{"formula": "Si", "case": "vacancy, charge -1, spin 1/2, about C2v symmetry, nucleus: Si with 4 Si at 2.36 to 2.37 Å, 6.12 Å from the atom with the most spin, mean of 2 alike", "xc": "HSE06", "remark": "not the lowest state that a search found; the ground state is unsure; the isotropic part lacks core polarization", "²⁹Si isotropic hf coupling (A_xx + A_yy + A_zz)/3 [MHz]": -9.70, "b(²⁹Si) (A∥ = a + 2b) [MHz]": -1.80}